Calculated properties

[r2SCAN] MgTi2Nb(110) surface [P4/mmm], 7.0-Å-thick slab: WF = 4.24 eV
[r2SCAN+SOC] VW2GeSi5 [I4mm], (110) surface, 4.5 Å film: WF = 4.48 eV